Simulation summary

When ilmenite-type VCuO3 [R-3] is calculated with DFT-HSE06, the a is 4.934 Å, the lattice parameter c is 14.52 Å, the mass density is 5.288 g/cc, the mean nearest-neighbor separation is 1.798 Å and the mean Cu–neighbor distance (6 nearest neighbors) is 2.209 Å.
We ran DFT-r2SCAN on Cu3Ta [P4/mmm] and found that its a is 2.801 Å, its lattice parameter c is 6.716 Å, its mass density is 11.71 g/cc and its mean nearest-neighbor separation is 2.537 Å.